DFT results

| crystal | system | method | remark | result |
|---|---|---|---|---|
| formation of RuH2(PF3)3* and PF3* from RuH2(PF3)4* on ruthenium (0001) precovered with CO at an areal density of 5.7 × 10¹⁴ cm⁻² | slab cell with a surface area of 1.59 nm² | harmonic transition-state theory on rev-vdW-DF2 | this method missed its lab check on clean surfaces' barriers; it may split as it lands; further bonds break past the saddle | log10(kf/s⁻¹) at 200 °C 12.1; log10(kf/s⁻¹) at 300 °C 12.2; log10(kf/s⁻¹) at 400 °C 12.2 |
| *CH2CHCH(CH2)O → *CH2CH(O)CHCH + *H over Mo(110) | - | harmonic transition-state theory on r2SCAN+rVV10//rev-vdW-DF2 | the same calculation in rev-vdW-DF2 missed its lab check on barriers | log10(kf/s⁻¹) at 200 °C 9.8; log10(kf/s⁻¹) at 300 °C 10.4; log10(kf/s⁻¹) at 400 °C 10.8; log10 of the reverse rate constant in s⁻¹ at 300 °C, per site at unit coverages 3.4 |